Computed values

PET-OMat-S (machine-learned potential) predicts that In₄NAsBi₂ (P3m1) has an elastic constant C11 of 35.75 GPa, an elastic constant C12 of 36.06 GPa, an elastic constant C13 of 30.45 GPa, an elastic constant C33 of 72.15 GPa and an elastic constant C44 of 8.79 GPa.
DFT-HSE06 gives AlRhFeHf (F4̄3m) a theoretical minimum direct energy gap of 1.095 eV.
DFT-PBEsol gives SnTiCa₂PN₃ (Pm) (remark: doubtful: the gap is so narrow that the bands may be crossed or inverted) a theoretical bandgap energy of 0.0 eV.
PET-MAD-S 1.6 (machine-learned potential) gives ZnHg₂Mg₂Se₅ (I4̄m2) an elastic constant C44 of 26.00 GPa, a Poisson's ratio ν_H in the Hill approximation of 0.336, a longitudinal sound speed in the polycrystalline material of 3.617 km/s, a v_t (polycrystal) of 1.798 km/s and a θ_D from the mean sound velocity of 200.6 K.
DFT-PBEsol predicts that Cu₃K₂RbP₂ (R3̄m) has an atomic volume of 23 Å³/atom.
DFT-HSE06 gives Mn5SeTe4 (I-4m2) (remark: not the ground state) an E_form of -0.8 eV atom⁻¹.
DFT-PBEsol gives Li2BaPH (Cmcm) an atomic volume of 17 Å³/atom.
rMS-RPBEl predicts that La₃GeN (Pm3̄m) has a DOS near E_F (about ±0.2 eV) of 0.618 states/eV per atom.